Calculated properties

Formula & Space group & Functional & Remark & Result \\
\hline
LaSe$_{2}$ & Immm, #71 & vdW-DF3-opt2 & - & average volume per atom 29.0 Å^3/atom \\
HgCd3O4 & Pmmm & r2SCAN+D3(BJ)+SOC & - & average volume per atom 13.2 Å^3/atom \\
Ag$_{2}$Al$_{2}$S$_{3}$Te & C2, #5 & WC & - & E$_{f}$ -0.63 eV/atom \\
TaNb$_{2}$RuN$_{4}$ & Pmm2, #25 & PET-OMAD-S (machine-learned potential) & without LO-TO splitting & maximum zone-center phonon frequency (no LO-TO splitting) 627 cm-1 \\
Rb$_{3}$Na$_{2}$I$_{5}$ & Immm, #71 & r2SCAN & - & average volume per atom 41.8 Å^3/atom \\
MoPtGe & P21/m & PET-OMat-S (machine-learned potential) & - & G$_{VRH}$ 59.17 GPa; Young's modulus (Voigt–Reuss–Hill average) 159.5 GPa; Poisson's ratio from the Hill-averaged bulk and shear moduli 0.348; polycrystalline longitudinal elastic wave velocity v$_{l}$ 4.456 km/s; transverse acoustic velocity v$_{T}$ in polycrystalline form 2.151 km/s; Debye temperature (elastic) 287.2 K \\
RbTlSn$_{2}$Cl$_{6}$ & R3, #146 & PBEsol & - & volumetric mass density 3.823 g/cm3; mean nearest-neighbor separation 2.759 Å; cell parameter a 7.870 Å; length of lattice vector c 17.98 Å; avg. NN distance at the Sn site (6 neighbors) 2.831 Å \\
LaZnCd & P6$_{3}$/mmc, #194 & WC & - & electronic density of states near the Fermi level (within about 0.4 eV) 0.884 states/eV per atom \\
RuAl & P4mm, #99 & PBEsol & - & electronic density of states near the Fermi level (within about 0.2 eV) 0.711 states/eV per atom \\
ZrIrCuAl & F-43m & PBEsol & - & electronic density of states near the Fermi level (within about 0.2 eV) 0.703 states/eV per atom; average band velocity magnitude at E$_{F}$ 3.465 10⁵ m/s; G$_{VRH}$ 34.32 GPa; Young's modulus (Voigt–Reuss–Hill average) 96.81 GPa; second-order elastic constant C$_{11}$ 210.8 GPa; second-order elastic constant C$_{12}$ 165.2 GPa \\
Ca$_{4}$Cu$_{4}$SbAs$_{3}$ & I4mm, #107 & r2SCAN & without LO-TO splitting & maximum zone-center phonon frequency (no LO-TO splitting) 226 cm-1 \\
ZrTi$_{3}$Se$_{8}$ & Cm, #8 & PBEsol & - & mean nearest-neighbour (NN) distance of zirconium for a coordination number of 7 2.719 Å; mean nearest-neighbour (NN) distance of titanium for a coordination number of 7 2.634 Å \\